1. TiSn3S6Se2 (P3m1), neutral Se vacancy (site 1 of 2), 36-atom cell, from the pure elements: r2SCAN+D3(BJ)-ATM formation energy 1.49 eV
2. Ag2BiInS4 (Pmn21), Sn substituting for In, 1 in 4: r²SCAN substitution energy 1.35 eV
3. Ba2SnBi2 (001) surface (Immm), 15.3 Å thick film: r²SCAN density of states within about 0.2 eV of the Fermi level 0.548 states/eV per atom
4. TiV2Sn (P4_2/mmc), Nb on the Ti site, Nb doping level: 25%: r²SCAN lattice constant a 5.080 Å, lattice constant c 4.963 Å, change in volume per atom 0.764 %
5. BeZnSnGeP4 (I-4): TASK hole mass (harmonic mean over directions) 0.241 m_e
6. ScZr4Cu (P4/mmm): GGA-PBEsol formation energy -0.05 eV per atom
7. Pd4Au3Sn2 (C2/m): r²SCAN density of states within about 0.2 eV of the Fermi level 0.295 states/eV per atom
8. Hf3ScAs2 (P-4m2): MS-B86bl reflectance at 589 nm 49.39 %, refractive index at 589 nm 3.323, extinction coefficient at 589 nm 2.752, refractive index at 193 nm 1.899, extinction coefficient at 193 nm 2.421
9. FeSn, (10-11) film, about 8 Å thick: HSE theoretical band gap 0.00 eV
10. AuCoS2 (10-10) surface (R-3m), 5.7 Å thick film: r²SCAN theoretical band gap 0.00 eV
11. CaYIn6 (P4/mmm): HISS density of states within about 0.4 eV of the Fermi level 0.385 states/eV per atom
12. CsBiN (C2/m): HSE12s+SOC density of states within about 0.2 eV of the Fermi level 0.465 states/eV per atom
13. WMoSi2 (P4mm), Hf substituting for Mo, 1 in 8: GGA-PBEsol density of states within about 0.4 eV of the Fermi level 0.345 states/eV per atom
14. yttrium bromide (R-3), 2D sheet, 4-layer slab: rVV10 hole mass (harmonic mean over directions) 5.269 m_e
15. Cd2Zn4S3Te3 (P3m1), neutral S vacancy (next to 1 Cd and 3 Zn), 48-atom cell: GGA-PBEsol theoretical gap between filled and empty levels 0.000 eV
16. ZrSn2S4Se2 (C2/m): HSE06+D3 volume 24.6 Å³ per atom